Relaxed structures from a DFT study of Zr at the Σ7 (0001) twist grain boundary in hcp Ru

They can include metastable forms and reference structures, such as a clean host or a free molecule. Learned potentials proposed many of the starting structures, and made any amorphous part.

A slab (Ru251Zr), relaxed in r2SCAN with the first 42 atoms held:
252
Lattice="12.3917 0 0 -6.1959 10.7316 0 0 0 36.44" pbc="T T F"
Ru -0.404 1.616 17.037
Ru 4.999 2.562 17.022
Ru 7.678 3.186 17.038
Ru 5.791 5.193 17.037
Ru -1.197 6.139 17.022
Ru 1.482 6.764 17.038
Ru -0.404 8.771 17.037
Ru 4.999 9.717 17.022
Ru -4.714 10.341 17.038
Ru 4.094 0.047 17.108
Ru 6.776 0.592 17.065
Ru 9.41 1.075 17.054
Ru 2.312 2.092 17.068
Ru 10.29 3.625 17.108
Ru 0.58 4.17 17.065
Ru 3.214 4.652 17.054
Ru 8.508 5.67 17.068
Ru 4.094 7.202 17.108
Ru 6.776 7.747 17.065
Ru -2.982 8.229 17.054
Ru 2.312 9.247 17.068
Ru 2.089 3.521 19.33
Ru 8.285 7.098 19.33
Ru 2.089 10.676 19.33
Ru 5.636 0.456 19.384
Ru 2.968 0.955 19.371
Ru 0.403 1.478 19.4
Ru 10.098 1.994 19.373
Ru 7.394 2.418 19.402
Ru 4.719 3.048 19.416
Ru -0.56 4.034 19.384
Ru 9.164 4.532 19.371
Ru 6.599 5.055 19.4
Ru 3.901 5.571 19.373
Ru 1.198 5.995 19.402
Ru -1.477 6.625 19.416
Ru 5.636 7.611 19.384
Ru 2.968 8.11 19.371
Ru 0.403 8.633 19.4
Ru -2.294 9.148 19.373
Ru -4.998 9.573 19.402
Ru 4.719 10.202 19.416
Ru 8.226 0.059 6.5
Ru 10.88 0.569 6.503
Ru 1.145 1.083 6.503
Ru 3.8 1.594 6.502
Ru 6.458 2.102 6.503
Ru 9.11 2.613 6.502
Ru -0.623 3.124 6.502
Ru 2.03 3.636 6.5
Ru 4.684 4.146 6.503
Ru 7.341 4.66 6.503
Ru -2.396 5.171 6.502
Ru 0.262 5.679 6.503
Ru 2.914 6.19 6.502
Ru 5.573 6.702 6.502
Ru 8.226 7.213 6.5
Ru -1.511 7.723 6.503
Ru 1.145 8.238 6.503
Ru 3.8 8.748 6.502
Ru 6.458 9.257 6.503
Ru -3.282 9.768 6.502
Ru -0.623 10.279 6.502
Ru 4.096 0.06 8.548
Ru 6.751 0.571 8.546
Ru 9.408 1.083 8.546
Ru -0.329 1.593 8.545
Ru 2.327 2.104 8.547
Ru 4.981 2.615 8.544
Ru 7.637 3.126 8.545
Ru -2.099 3.637 8.548
Ru 0.555 4.149 8.547
Ru 3.212 4.66 8.546
Ru 5.867 5.17 8.545
Ru 8.523 5.681 8.547
Ru -1.214 6.193 8.544
Ru 1.442 6.703 8.545
Ru 4.096 7.214 8.548
Ru 6.751 7.726 8.546
Ru -2.984 8.238 8.546
Ru -0.329 8.748 8.545
Ru 2.327 9.258 8.547
Ru 4.981 9.77 8.544
Ru -4.754 10.281 8.545
Ru 8.226 0.06 10.672
Ru 10.881 0.572 10.686
Ru 1.146 1.082 10.684
Ru 3.799 1.592 10.679
Ru 6.456 2.104 10.685
Ru 9.112 2.615 10.68
Ru -0.626 3.127 10.679
Ru 2.03 3.637 10.672
Ru 4.685 4.149 10.686
Ru 7.342 4.659 10.684
Ru -2.396 5.17 10.679
Ru 0.26 5.681 10.685
Ru 2.917 6.192 10.68
Ru 5.57 6.705 10.679
Ru -4.166 7.214 10.672
Ru -1.511 7.727 10.686
Ru 1.146 8.236 10.684
Ru 3.799 8.747 10.679
Ru 6.456 9.258 10.685
Ru -3.279 9.769 10.68
Ru -0.626 10.282 10.679
Ru 4.097 0.06 12.846
Ru 6.753 0.572 12.834
Ru 9.404 1.084 12.836
Ru -0.337 1.595 12.832
Ru 2.327 2.105 12.836
Ru 4.985 2.612 12.83
Ru 7.639 3.136 12.832
Ru -2.099 3.637 12.846
Ru 0.557 4.15 12.835
Ru 3.208 4.661 12.837
Ru 5.859 5.172 12.832
Ru 8.523 5.682 12.836
Ru -1.211 6.189 12.83
Ru 1.443 6.713 12.832
Ru 4.097 7.214 12.846
Ru 6.753 7.727 12.834
Ru -2.987 8.239 12.837
Ru -0.337 8.75 12.832
Ru 2.327 9.259 12.836
Ru 4.985 9.766 12.83
Ru -4.753 10.29 12.832
Ru 8.225 0.057 14.925
Ru 2.028 3.634 14.925
Ru 8.225 7.212 14.925
Ru 10.871 0.56 14.966
Ru 1.135 1.102 14.961
Ru 3.793 1.586 14.961
Ru 6.476 2.105 14.961
Ru 9.116 2.616 14.969
Ru -0.622 3.14 14.961
Ru 4.675 4.137 14.966
Ru 7.33 4.679 14.961
Ru -2.403 5.163 14.961
Ru 0.28 5.682 14.961
Ru 2.921 6.193 14.969
Ru 5.574 6.717 14.961
Ru -1.521 7.714 14.966
Ru 1.135 8.257 14.961
Ru 3.793 8.741 14.961
Ru 6.476 9.259 14.961
Ru -3.275 9.771 14.969
Ru -0.622 10.294 14.961
Ru 1.524 0.432 21.476
Ru 11.258 0.979 21.477
Ru 8.608 1.469 21.479
Ru 5.921 1.979 21.472
Ru 3.271 2.49 21.478
Ru 0.629 3.009 21.485
Ru 10.359 3.515 21.514
Ru 7.72 4.008 21.477
Ru 5.062 4.556 21.475
Ru 2.408 5.046 21.476
Ru -0.274 5.558 21.472
Ru -2.924 6.069 21.476
Ru 6.825 6.587 21.469
Ru 4.162 7.093 21.513
Ru 1.522 7.584 21.479
Ru -1.133 8.133 21.477
Ru -3.787 8.623 21.476
Ru 5.921 9.134 21.47
Ru 3.271 9.647 21.478
Ru 0.629 10.164 21.469
Ru -2.035 10.673 21.515
Ru 5.643 0.446 23.604
Ru 2.987 0.964 23.614
Ru 0.342 1.47 23.608
Ru 10.072 1.984 23.614
Ru 7.412 2.486 23.606
Ru 4.757 3.008 23.607
Ru 2.101 3.519 23.594
Ru -0.552 4.023 23.604
Ru 9.184 4.538 23.6
Ru 6.536 5.045 23.603
Ru 3.872 5.562 23.603
Ru 1.214 6.063 23.618
Ru -1.438 6.59 23.607
Ru -4.092 7.095 23.59
Ru 5.642 7.603 23.599
Ru 2.987 8.116 23.602
Ru 0.341 8.625 23.609
Ru -2.322 9.139 23.604
Ru -4.98 9.642 23.605
Ru 4.753 10.165 23.607
Ru 2.101 10.672 23.594
Ru 1.514 0.455 25.748
Ru 11.247 0.964 25.749
Ru 5.05 4.538 25.748
Ru -0.256 5.559 25.747
Ru 5.938 9.14 25.747
Ru 8.599 1.473 25.768
Ru 5.942 1.98 25.753
Ru 3.279 2.492 25.755
Ru 0.627 3.007 25.795
Ru -2.027 3.514 25.761
Ru 7.707 4.029 25.75
Ru 2.393 5.049 25.754
Ru -2.913 6.071 25.754
Ru 6.823 6.584 25.751
Ru 4.167 7.096 25.761
Ru 1.51 7.601 25.764
Ru -1.143 8.121 25.754
Ru -3.797 8.625 25.755
Ru 3.277 9.648 25.76
Ru 0.627 10.162 25.762
Ru -2.033 10.676 25.775
Ru 5.644 0.448 27.894
Ru 2.978 0.972 27.91
Ru 0.337 1.479 27.903
Ru 10.083 1.986 27.909
Ru 7.419 2.496 27.888
Ru 4.768 3.005 27.882
Ru 2.097 3.517 27.899
Ru -0.546 4.024 27.903
Ru 9.179 4.544 27.878
Ru 6.526 5.052 27.879
Ru 3.879 5.562 27.879
Ru 1.213 6.059 27.912
Ru -1.441 6.592 27.882
Ru -4.093 7.091 27.875
Ru 5.647 7.606 27.878
Ru 2.987 8.113 27.886
Ru 0.335 8.629 27.896
Ru -2.326 9.14 27.887
Ru -4.979 9.643 27.88
Ru 4.753 10.152 27.882
Ru 2.101 10.673 27.891
Ru 1.549 0.369 29.948
Ru 11.186 0.899 29.949
Ru 5.931 1.967 29.938
Ru 7.714 4.04 29.933
Ru 5.041 4.543 29.922
Ru 2.451 5.124 29.95
Ru -2.907 6.062 29.923
Ru 6.822 6.583 29.928
Ru 4.175 7.084 29.936
Ru -1.125 8.123 29.939
Ru -3.81 8.629 29.935
Ru 5.943 9.147 29.921
Ru 3.273 9.665 29.94
Ru 0.627 10.161 29.937
Ru 8.61 1.481 29.953
Ru 3.372 2.475 29.951
Ru 10.274 3.529 29.951
Ru -0.286 5.649 29.951
Ru 1.509 7.589 29.951
Ru -2.041 10.684 29.954
Zr 0.625 3.005 30.306
